formula & symmetry & system & functional & remark & result \\
\hline
nickel monoaluminide & #221 & (211) surface plane, slab thickness 16.3 Å, stepped cleavage surface, lateral cell dimensions 4.95 × 8.09 Å, Ni at depth 0.18 Å from the uppermost atom & r2SCAN & - & Bader charge -1.66 e; minimum Ni-Al distance 2.302 Å \\
elemental silicon & #227 & (210) surface plane, 18.2 Å slab, with a stepped cut in a cell of 6.66 × 10.18 Å at 103°, for the Si atom 1.04 Å below the outermost atom & r2SCAN & - & Bader charge -0.28 e; d$_{min}$(Si-Si) 2.281 Å \\
hafnium disilicide & #63 & (010) surface plane, C49 structure, axes c < a < b, 21.9 Å slab, with a stepped cut in a cell of 3.64 × 7.31 Å, on one of the slab's two faces, for the outermost Si atom & r2SCAN & - & net Bader charge, the lower of its 2 different values -0.60 e; Bader atomic charge (maximum of 2 unique values) -0.44 e; shortest Si-Si distance (the lower of its 2 distinct values) 2.29 Å; shortest Si-Si distance (the higher of its 2 distinct values) 2.311 Å \\
moly disilicide & #139 & (100) surface plane, C11b-type, stepped slab of thickness 16.0 Å, in-plane cell 3.20 Å × 15.63 Å, Si site at a depth of 1.53 Å from the outermost atom & r2SCAN & - & Bader charge -0.06 e; d$_{min}$(Si-Si) 2.536 Å \\
nickel monosilicide & #62 & (100) surface plane, MnP-type structure, axes b < a < c, 15.3 Å slab, cut between atomic planes 0.87 Å apart, with Ni outermost on one side and Si on the other, reconstructed in a cell of 5.56 × 6.69 Å, on the side cut with Ni outermost, for the Ni atom 0.47 Å below the outermost atom & r2SCAN & r2SCAN probably overstates the clean faces' magnetism & Bader charge -0.32 e; minimum Ni-Si distance 2.207 Å \\
carbon & #227 & (111) surface plane, 18.5 Å slab model terminated at a 1.54 Å interplanar gap, reconstruction in a 2.52 Å by 4.36 Å lateral cell, C lying 2.22 Å inward of the highest surface atom & r2SCAN & - & Bader charge 0.00 e; d$_{min}$(C-C) 1.519 Å; local magnetic moment 0.02 μB \\
titanium(III) nitride & #225 & (111) surface plane, 17.1 Å slab with stepped termination, surface cell a = 5.98 Å, b = 5.98 Å, γ = 60°, one of its two surfaces, N site at depth 2.18 Å from the outermost atom & r2SCAN & r2SCAN probably overstates the clean faces' magnetism & Bader charge -1.67 e; minimum N-Ti distance 1.974 Å \\